First-principles data

An O atom (neighbours Zn at 1.96 Å (which has 4 O), In at 2.08 Å (4 O), In at 2.13 Å (5 O), In at 2.46 Å (5 O); 2.51 Å from the defect) at an O vacancy (charge +2; the missing O was bonded to 1 In, 1 Ga and 1 Zn; nearest metals Ga at 2.0 Å, Zn at 2.1 Å, In at 2.3 Å, Ga at 2.6 Å and Ga at 3.3 Å) in low-density amorphous InGaZnO4 (5.53 g/cm³) (1 eV line broadening, absolute energy scale set by the measured peak of ZnO) was studied in r²SCAN with a full core hole (remark: not checked against measurements; a learned potential made the glass; includes a lasting rearrangement of the glass), where its O K-edge absorption cross section at the 1st of 2 peaks equals 0.93 Mb and its σ_abs at O K-edge peak 2 of 2 equals 0.40 Mb.
Within PBE0-D3(BJ), the gas-phase reaction SnI4 + H2S → SnI3(SH) + HI (remark: not checked against measurements; the barrier from the reactants' complex may be much higher) is found to have a ΔH‡ (298 K), one step, relative to separated reactants of 77.1 kJ mol⁻¹ and an activation entropy at 298 K and 1 bar for a single step, relative to separated reactants of -137 J/(mol K).
A Cl atom (bonded to 3 Co of the surface; one of 2 alike) of reacted BCl3 (split into BCl (on Co) and 2 × Cl (on Co)) on clean Co(0001) (coverage 1.19 × 10¹⁴ cm⁻²) was studied in RPBE ΔSCF on r²SCAN+rVV10 geometries (remark: its lab check passed, but had no case like this; other products may be lower), where its binding energy of the Cl 2p3/2 photoemission line (zero at the Fermi level, calibrated using one measured line) equals 198.67 eV.
an isolated Ir adatom on Mo(110) under 1.5% biaxial tensile strain was studied in PBEsol (remark: the same calculation in r2SCAN+rVV10 missed its lab check on metal adatoms), where its adatom adsorption energy E_ads (gas-phase atom as zero, negative if bound) equals -8.195 eV.
Within HISS, Cr_Ga in zincblende GaAs (spin magnetic moments of 3 and 4 μB in charge states 0 and -1, respectively) is found to have a total mass-weighted distortion ΔQ (0/-1) of 2.52 amu^½ Å and a maximum atomic displacement between charge states 0 and -1 of 0.12 Å.
Within LC-ωPBE-D3(BJ)/SMD//B3LYP-D4, Si–O bond cleavage in the silicon oxynitride cluster model Si(NHSiH3)2(OH)-OSiH3 by H3PO4 in aqueous solution (explicit solvation by 3 further H2O, 1 mol dm⁻³ etchant, by an associative mechanism) (remark: this method missed its lab check; the change with temperature is unreliable) is found to have a log10 of the per-bond transition state theory rate in s⁻¹ at 80 °C in 1 M etchant of 2.6 and a log10 of the per-bond transition state theory rate in s⁻¹ at 160 °C in 1 M etchant of 2.2.
A Zn atom (neighbours O at 1.92, 1.92, 2.02 and 2.09 Å; nearest metal Zn at 2.98 Å; 2.65 Å from the defect) at interstitial H (charge +1; as a hydroxyl; nearest metals In at 2.6 Å, Zn at 2.7 Å, In at 2.7 Å, In at 2.7 Å and In at 2.8 Å) in amorphous In-Ga-Zn-O (In:Ga:Zn = 2:1:2) was studied in r²SCAN ΔSCF (remark: not checked against measurements; a learned potential made the glass; without the cell's charged background, about 0.2 eV higher per unit of positive charge), where its zinc 2p core-level binding energy minus its mean value in the film without defects equals 0.16 eV.
Within rev-vdW-DF2, adsorbed Rh cluster of size n = 3 on an isolated MoS2 monolayer with a 1/16 fraction of S vacancies in its top S plane (most stable structure located, not reacted with the substrate) (remark: the same calculation in r2SCAN+rVV10 missed its lab check; each separated part has a vacancy of its own) is found to have an island binding energy per atom with respect to well-separated adatoms (> 0 if bound) of -0.36 eV and an adatom detachment energy (one atom, final state an isolated adatom) of -0.09 eV.
the gas-phase dissociation H2NO⁺ → HNO⁺ + H was studied in ωB97M-V//ωB97X-D3(BJ) (remark: not checked against measurements), where its energy change on dissociation at 0 K equals 3.70 eV.
the reaction N2* → 2 N* on Ru(0001) precovered with 11.8 O per nm² (1.02 nm² cell) was studied in harmonic transition-state theory on rev-vdW-DF2 (remark: this method missed its lab check on clean surfaces' barriers), where its log10 of the forward rate coefficient in s⁻¹ at 200 °C equals -20.6, its log10 of the forward rate coefficient in s⁻¹ at 300 °C equals -15.0, its log10 of the forward rate coefficient in s⁻¹ at 400 °C equals -11.0, its log10 of the backward rate constant in site⁻¹ s⁻¹ at 300 °C and unit coverages equals -6.8 and its log10 γ (reaction probability per gas-phase collision with the surface, no blocking by the layer, 300 °C) equals -28.3.
the reactant complex of the gas-phase reaction Si(CH3)2(N(CH3)2)2 + cyclo[OSiH2OSiH2] → Si(CH3)2(N(CH3)2)(OSiH2OSiH2N(CH3)2) (singlet; second reactant: a molecular model of a siloxane ring of two Si; surface modeled: silica) was studied in PW6B95-D3(BJ)//ωB97X-D3(BJ) (remark: not checked against measurements), where its H(298 K) − ΣH(free reactants, 298 K) equals -60.2 kJ mol⁻¹.
gaseous SnF4(PMe3) (name: tetrafluoro(trimethylphosphine)tin) was studied in ωB97M-V without VV10//ωB97X-D3(BJ), where its total dipole moment equals 9.20 D.
Within PBE0-D3(BJ) on r²SCAN+rVV10 geometries, the reaction Si-H + HCl → Si-Cl + H2 of one molecule with one Si-H bond in hydrogenated amorphous silicon carbonitride (SiCN:H) with 39% H (modelled as Si36N22C28H54) (at one 1.5 Å bond picked for a low product, with the attacked Si bonded to 1 H, 1 N and 2 C, and the leaving H to 1 Si) (remark: the glass is a bond-switching model) is found to have a calculated zone-center band gap of the bare supercell before adding the molecule of 5.49 eV, a calculated Γ-point band gap of the supercell in the pre-reaction complex of 5.53 eV, a calculated Γ-point band gap of the cell at the transition state of 4.62 eV and a calculated supercell band gap at Γ in the product state of 5.56 eV.
Within rev-vdW-DF2//r²SCAN+rVV10, the reaction SiH4(g) + Cl* → H* + SiH3Cl(g) (exchange with a surface group; the two bonds swap partners) at a surface Si atom on chlorine-passivated silicon (110) surface (slab model with a 1.25 nm² lateral cell) (remark: not checked against measurements; includes the strain of a crowded layer) is found to have an adsorption energy before reaction (negative if bound) of -0.16 eV, a reaction energy ΔE, separated reactants → separated products of -0.46 eV, a product-complex energy relative to the separated reactants (products adsorbed, not yet desorbed) of -0.70 eV and a product desorption energy of 0.24 eV.
The reaction O-H* + Mo(MeCp)(CO)2(NO) → O-Mo(CO)2(NO)* + MeCpH (Mo(MeCp)(CO)2(NO) = dicarbonyl(methylcyclopentadienyl)(nitrosyl)molybdenum) at a full inhibitor layer of acetylacetone (enol) (bound by Hacac + OH* → C5H7O2* + H2O; 3.6 per nm²), less one molecule per cell, on amorphous Al2O3 with 7.2×10¹⁴ OH/cm² (in-plane cell area 1.11 nm², pressure of the gas 10 Pa) was studied in transition-state theory on HSE06-D3(BJ)//r²SCAN+rVV10 (remark: not checked against measurements; one patch of a glass that a learned potential made; the slab has a lower form; with estimated vibrations), where its Arrhenius activation energy of the reaction from the adsorbed state at 250 °C equals 1.97 eV, its log10 of the forward rate constant from the adsorbed state (s⁻¹) at 250 °C equals -7.2, its log10 of the reverse rate constant in s⁻¹ at 250 °C equals 7.9 and its decadic logarithm of the reaction probability per incident molecule at 250 °C equals -19.7.
Cr_i in alpha-Si3N4 [P31c] was studied in HSE06 (remark: a lower state may be missing; this method missed its lab check), where its highest stable charge state equals 2 e and its minimum stable charge q_min equals -3 e.
Within r²SCAN+rVV10, t-phase Hf0.5Zr0.5O2 (P42/nmc) with 12.5% Sm (cation-site basis) and 3.12% compensating O vacancies (O-site basis) (fully relaxed, single Hf14Zr14Sm4O62 SQS) (remark: this method missed its lab check; the polar phase is strongly distorted; the tetragonal cell is distorted, and is tetragonal only on average; nearer to cubic than to tetragonal) is found to have a total energy relative to the ferroelectric orthorhombic phase (Pca21) of -27.5 meV per formula unit.
Hf on Zr's site next to interstitial H in monoclinic ZrO2 [P21/c] (charge -1, C1 symmetry, local vibrational mode: the highest of 3) was studied in HSE06 at r²SCAN's lattice, where its harmonic frequency equals 1430 cm^-1.
Within HSE06 on r²SCAN geometries, interstitial Al diffusion in tetragonal W2N [I41/amd] (remark: not checked against measurements; the host's order may not be its lowest; a lower, wholly distorted structure isn't counted; a hybrid on so coarse a k-mesh is unreliable in a metal) is found to have a migration barrier in all three dimensions of 1.40 eV.
Within HSE06 on r²SCAN geometries, the 48 In atoms in amorphous ternary oxide containing indium and zinc in a mole ratio of 2 to 1 (quenched, defect-free, sample ID 1) (remark: such values missed their lab check, which had only other elements; a learned potential made the glass) is found to have a mean abs(C_Q) of In-115 over all sites of 234 MHz, an average absolute nuclear quadrupole coupling constant (C_Q) of ¹¹⁵In for the 3 sites with 4-fold oxygen coordination of 292 MHz, an average absolute nuclear quadrupole coupling constant (C_Q) of ¹¹⁵In for the 19 sites with 5-fold oxygen coordination of 260 MHz and an average absolute nuclear quadrupole coupling constant (C_Q) of ¹¹⁵In for the 26 sites with 6-fold oxygen coordination of 208 MHz.
the aqueous equilibrium [Ge(OH)4] + Cl⁻ + H⁺ ⇌ [GeCl(OH)3] + H2O was studied in r²SCAN-D4/SMD//B3LYP-D4 with no outer waters and a literature proton hydration energy (remark: not checked against measurements, and ωB97M-V/SMD's mean absolute error on binding constants is 8.1 log units), where its logarithm of the equilibrium constant (log_10 K) at 25 °C equals 4.9.
Nb on free-standing 1L h-BN with a single-ring hexavacancy (adsorption minimum, periodically repeated 66-atom sheet) was studied in HSE06+rVV10 on r²SCAN+rVV10 geometries, where its highest occupied level relative to vacuum on the atom side equals -5.60 eV and its LUMO energy relative to the vacuum level on the atom's side equals -3.16 eV.
Within transition-state theory on optB88-vdW//r²SCAN+rVV10, the reaction [C4H10O3P]* + Ru(dmbd)(CO)3 → [C4H10O3P]Ru(dmbd)(CO)2* + CO (Ru(dmbd)(CO)3 = tricarbonyl(2,3-dimethylbutadiene)ruthenium) at a full inhibitor layer of butylphosphonic acid (bound by BuPO3H2 + OH* → PC4H10O3* + H2O; 3.4 per nm²) on amorphous SiO2 with 4.1×10¹⁴ OH/cm² (in-plane cell area 1.45 nm², pressure of the gas 10 Pa) (remark: not checked against measurements; one patch of a glass that a learned potential made; the slab has a lower form; with estimated vibrations) is found to have an Ea for desorption of the gaseous product (Arrhenius, 250 °C) of 0.28 eV and a log10 of the first-order rate constant for desorption of the gaseous product in s⁻¹ at 250 °C of 10.5.
the gas-phase ion-pair formation e⁻ + CuCl(SMe2) → CuCl⁻ + Me2S⁺ + e⁻ was studied in PBE0-D3(BJ)//ωB97X-D3(BJ) (remark: not checked against measurements), where its 0 K thermochemical threshold energy equals 8.86 eV.